Compound  Symmetry  Functional  Result
NO2Zr5  No. 15  DFT (r2SCAN)  Zr 4d projected DOS at the Fermi level (states/eV per Zr atom) 0.56; O 2p projected DOS at the Fermi level (states/eV per O atom) 0.084; N 2p projected DOS at the Fermi level (states/eV per N atom) 0.084
AuBa2PdSr6  No. 225  DFT (r2SCAN)  number of electrons in occupied 5p states per Ba atom 6.0; Ba 5p-band center vs. EF (occupied states) -14.90 eV; number of electrons in occupied 4d states per Pd atom 9.8; Pd 4d-band center vs. EF (occupied states) -2.90 eV; number of electrons in occupied 5d states per Au atom 9.9; Au 5d-band center vs. EF (occupied states) -4.84 eV
HfIn6La  No. 123  DFT (r2SCAN)  ε′(633 nm) -10; ε″(633 nm) 27
BaFe2La2O7  No. 139  hybrid DFT (HSE06)  calculated Eg^dir 3.82 eV
PtY8Zn2  No. 12  DFT (r2SCAN)  magnetization 0.021 T; spin polarisation at the Fermi level 6 %
Ca2Co2GaC  Immm  DFT (r2SCAN)  bulk modulus 78 GPa
Cs3TaSe4  Pnma  r²SCAN+rVV10  calculated direct band gap with SOC 2.72 eV
CsK2B4PO10  P-1  DFT (r2SCAN)  V/N 13.8 Å³/atom
Mo3Se2Te4  No. 156  r²SCAN+rVV10 shifted to the HSE06 gap  ordinary index no at 589 nm (E ⊥ c) 4.97; nc(589 nm) 3.86
AgAl6  No. 2  DFT (r2SCAN)  wavelength at the reflectance minimum 670 nm; minimum reflectance of the dip 79 %
LaO20Ti11  No. 2  r²SCAN+U  hole mass 7° off [101] 14 mₑ; mh* (18° from b*) 22 mₑ
Fe2TiZn  No. 123  DFT (r2SCAN)  V/N 13.0 Å³/atom
Ge2La5Ru3  No. 199  DFT (r2SCAN)  Bader volume averaged over La sites 23.8 Å3; Bader volume averaged over Ru sites 25.5 Å3; Bader volume averaged over Ge sites 23.0 Å3
As3Sb  No. 25  DFT (r2SCAN)  ε′(633 nm) 4.7; ε″(633 nm) 25
NbPd2Ta  No. 47  DFT (r2SCAN)  ρλ along the worst axis 7.88 ×10⁻¹⁶ Ω m²
NO2SiY  No. 63  DFT (r2SCAN)  shear modulus 74.3 GPa; Young's modulus of elasticity 189 GPa; ν 0.27; ρ 4.18 g/cm^3; inverse volume compressibility 130 GPa; universal anisotropic index 0.70
AgO4Pd2  No. 227  DFT (r2SCAN)  bulk modulus 150 GPa
V2Rh  C2/m  DFT (r2SCAN)  Bader volume averaged over V sites 11.1 Å3; Bader volume averaged over Rh sites 18.4 Å3
AuRhY3  No. 14  DFT (r2SCAN)  average Bader charge of Y 1.51 e; average Bader charge of Rh -2.30 e; average Bader charge of Au -2.22 e
BrClRb  No. 139  r²SCAN+rVV10  mh* (ab plane) 5.6 mₑ; hole eff. mass (c direction) 1.1 mₑ
CoCrN2  No. 160  DFT (r2SCAN)  E_form -0.31 eV per atom
La2Cu4GaSn3  P-4m2  DFT (r2SCAN)  La 5d projected DOS at the Fermi level (states/eV per La atom) 0.62; La 4f projected DOS at the Fermi level (states/eV per La atom) 0.093; Cu 3d projected DOS at the Fermi level (states/eV per Cu atom) 0.12; Ga 4s projected DOS at the Fermi level (states/eV per Ga atom) 0.074; Ga 4p projected DOS at the Fermi level (states/eV per Ga atom) 0.35; Sn 5s projected DOS at the Fermi level (states/eV per Sn atom) 0.029
CaRuBN  P4/nmm  DFT (r2SCAN)  ε2^inter(0.5 eV) 38; ε2^inter(0.75 eV) 28; ε2^inter(1 eV) 15; ε2^inter(1.25 eV) 9.9; ε2^inter(1.5 eV) 8.3; ε2^inter(2 eV) 7.2
Al2Ga3Y2  No. 63  DFT (r2SCAN)  V/N 20.0 Å³/atom